At the LDA level, La4Ni3CO7 (C2) (middle pair) shows a density of states within about 0.4 eV of the Fermi energy of 0.499 states/eV per atom, a total magnetization of the cell of 0.000 μ_B and a largest on-site spin moment of 0.000 μ_B.